DFT results

Compound; Space group; Case; Theory; Remark; Result
ErFe4B; No. 191; -; PBEsol; -; "electron-phonon mass enhancement parameter λ of minority-spin carriers 0.67; transport EPC parameter in the minority spin channel 0.69"
YTeO3(NO3); No. 64; mobile holes (h⁺); r²SCAN+SOC; -; "thermoelectric power (TEP) at 900 K with doping of 1e+18 per cubic centimetre 780 μV K⁻¹; thermoelectric power (TEP) at 900 K with doping of 1e+19 per cubic centimetre 582 μV K⁻¹; thermoelectric power (TEP) at 900 K with doping of 1e+20 per cubic centimetre 384 μV K⁻¹; thermoelectric power (TEP) at 900 K with doping of 1e+21 per cubic centimetre 190 μV K⁻¹"
La2CuInS5; No. 36; calculated at 300 K; r²SCAN; -; "frequency below which phonons contribute 50% of κL 42 cm-1; frequency below which phonons contribute 90% of κL 108 cm-1"
Mg6Bi2AsN; No. 225; mobile holes (h⁺); r²SCAN+SOC; The undoped crystal's own electrons and holes change the coefficient by 10 μV/K or more up to 10¹⁸ per cm³ at 600 K and up to 10¹⁹ at 900 K, and the second set's often at heavier doping and lower temperature too. Those values, of which some even have their sign reversed, hang on the gap, and on giving electrons and holes the same relaxation time. r2SCAN usually makes a gap too narrow. HSE06 gives these bands a gap of 0.39 eV; "thermoelectric power (TEP) at 600 K with doping of 1e+18 per cubic centimetre 359 μV K⁻¹; thermoelectric power (TEP) at 600 K with doping of 1e+19 per cubic centimetre 304 μV K⁻¹; thermoelectric power (TEP) at 600 K with doping of 1e+20 per cubic centimetre 145 μV K⁻¹; thermoelectric power (TEP) at 600 K with doping of 1e+21 per cubic centimetre 92 μV K⁻¹"